compound	space group	case	functional	remark	result
(110) surface of aluminum, initially bare, with 2.2 oxygen atoms added per square nanometer	-	recoil ejection of O from the surface, outermost surface O, 3-fold coordinated to Al, one run after a 9.691 eV kick straight out along the normal, lateral cell area 0.90 nm², 0 K	r2SCAN molecular dynamics	-	E_⊥(O) at t = 56.26 fs 1.26 eV; E_⊥(O) at t = 69.23 fs 1.10 eV
4H-SiC	-	sulfur atom occupying a carbon lattice site paired with a vanadium atom occupying a silicon lattice site, lowest-energy configuration for each charge state	HSE06	not checked against measurements	lowest eigenvalue of the elastic dipole tensor in charge state 0 (positive for lattice expansion) 9.6 eV; second-largest principal component of the elastic dipole tensor for charge state 0 (positive if the defect expands the lattice) 26.2 eV; maximum eigenvalue of the elastic dipole tensor P_ij for q = 0 (positive = expansive) 26.7 eV
single Si vacancy in the near-interface region of Si₂N₂O on (001)-oriented Si	-	7.8 Å into the Si from interface 1, at a site bonded to 4 Si	HSE06	one site in one model; a nearby site is lower; a lower state of another sort isn't counted; this method missed its lab check	ε(0/-1) − E_VBM, a-Si₂N₂O 2.24 eV; E_C − E_t (0/-1, a-Si₂N₂O) 2.77 eV; -1/-2 trap level above the silicon valence band edge 0.99 eV; trap level depth E_c − E_t for the -1/-2 transition, relative to E_c of silicon 0.14 eV; ε(-1/-2) − E_VBM, a-Si₂N₂O 2.46 eV; E_C − E_t (-1/-2, a-Si₂N₂O) 2.54 eV
unpassivated GaSb(110) surface	-	etch step *Ga + *SbH2 + HBr(g) → *Ga-Br + SbH3(g) (HBr turning SbH2 into SbH3; once the site has reacted with 2 HBr), 1.58 nm² slab model	r2SCAN+rVV10	-	Δμ_⊥ per cell (outward positive, post-step minus pre-step surface, any gas product gone) -0.27 e Å
amorphous-phase GeS₂	-	reaction S-S + CH3OH → S-OCH3 + H-S of one molecule with one S-S bond, mean of representative bonds, n = 3	rev-vdW-DF2 on r2SCAN+rVV10 geometries	the same calculation in r2SCAN+rVV10 missed its lab check on reaction energies; a learned potential made the glass	ΔE_rxn (vs. free molecule + empty glass, negative = favourable) 0.70 eV
zinc-blende InAs	F-43m	Mg on In's site, charge -1	r2SCAN + T-matrix	not checked against measurements; the defect's scattering is probably a little low; a charged defect's resonance can depend on the cell's size; the change in the bonds probably reaches beyond the atoms calculated; the host's gap nearly or wholly closes in this functional	f_res,min from the phonon scattering phase shifts, sharp or broad resonance 2.4 THz
1L AlGaTe₃ (α-In₂Se₃ prototype, bottom→top Te-Al-Te-Ga-Te)	-	relaxed from a polar start, tetrahedral metal below and octahedral metal above	HSE06 on r2SCAN+rVV10 geometries	not checked against measurements; the polar form is unstable; another form is lower than the polar one	top of the valence band at 0.30 of the distance from Γ to M referred to the vacuum level above -5.576 eV; conduction band edge at M with respect to the vacuum level above the slab -4.864 eV
(101)-oriented alpha-cristobalite SiO₂ with 4.9 Q3 Si-OH surface sites per nm²	-	loss peak (mostly the O-H stretch of weakly hydrogen-bonded OH bonded to Si; the higher in wavenumber of 2 such) in the infrared difference spectrum (after less before, reacting groups only, field normal to the surface, 20 cm-1 line width) of the step O-HfI3* + H → O-HfI2* + HI (earlier: HfI4 binds at O-H and loses I as HI), A_cell = 1.6 nm²	r2SCAN+rVV10	not checked against measurements; the product may have lower forms	IR int. loss (normalized per cell, height-matched single line) 130 km/mol
otherwise clean AlSb(110)	-	reaction H2(g) + Cl* → H* + HCl(g) (exchange with a surface group; the molecule's H atom bonds to the surface group's Cl atom, and the rest of the molecule stays on the surface) at a surface Al atom, a neighbouring Sb bears H, 1.61 nm² cell	rev-vdW-DF2//r2SCAN+rVV10	not checked against measurements	reaction energy ΔE, separated reactants → separated products 1.51 eV
CaF₂	Fm3̄m	interstitial hydrogen atom, charge -1, Oh symmetry, atom: the defect's H, with 8 F and 4 Ca as neighbours	r²SCAN	-	highest single-atom vibrational wavenumber with all other atoms frozen 945 cm⁻¹; Einstein wavenumber along the intermediate principal axis (all other atoms fixed) 934 cm⁻¹; lowest vibrational wavenumber from the single-atom partial Hessian (all other atoms frozen) 930 cm⁻¹
Al₂O₃ on (0001) GaN	-	N atom (bonded to 3 Ga at 1.84 to 1.85 Å; 2.2 Å from the defect's centre; 3.5 Å into the GaN from the interface at the N face (000-1) of GaN) at a Ga vacancy (charge -3; 4.2 Å into the GaN from the interface at the N face (000-1) of GaN) in a stack	HSE06	one small model of the interface; the glass has partly ordered	ground-state intrinsic atomic orbital (IAO) charge on the nitrogen atom -0.91 e
Ge	-	substitutional bismuth paired with substitutional phosphorus, C_3v configuration in the 0 charge state, lattice constants fixed at measured values	HSE06	-	P–Ge separation averaged over 3 neighbours of the defect's phosphorus atom (64-site supercell, single-k-point sampling) 2.362 Å
GaAlSb2	P-4m2	Y on Al's site, an ordered alloy, with the pure elements as reservoirs	r2SCAN+rVV10 with HSE06 band edges	not checked against measurements	defect formation enthalpy with the Fermi energy at midgap -0.06 eV; equilibrium charge state for a mid-gap Fermi level 0.00 e
amorphous Ga-Zn oxide (Ga:Zn = 1:5)	-	Zn atom (bonded to 4 O; 2.81 Å from the defect) at interstitial H (charge -1; as H on metal; nearest metals Zn at 1.5 Å, Zn at 2.0 Å, Zn at 2.7 Å, Zn at 2.8 Å and Zn at 3.0 Å)	HSE06 on r2SCAN geometries	such values missed their lab check; a learned potential made the glass; usually not the lowest form at this charge	⁶⁷Zn NMR quadrupolar coupling parameter C_Q -7.7 MHz
InP	-	nitrogen atom occupying a phosphorus lattice site paired with an indium vacancy defect, charge -2, spin 1/2, about Cs symmetry, nucleus: In with 4 P at 2.55 to 2.58 Å, 2.56 Å from the atom with the most spin, mean of 2 alike	HSE06	the isotropic part lacks core polarization	indium-115 isotropic HFC constant -90.8 MHz; ¹¹⁵In dipolar hyperfine coupling T (A∥ = A_iso + 2T) -2.46 MHz
indium on the hafnium site near the interface of a-HfO₂ on a-InGa₃Zn₂O₈	-	5.7 Å deep in the a-HfO₂ layer measured from interface 1, bonded to 7 O	TASK	one site in one model; involves a charge at which the stack's own anions bond to each other; the same calculation in HSE06 missed its lab check	disproportionation energy U_eff for 2 D^q → D^(q+1) + D^(q−1), q = 0 -0.41 eV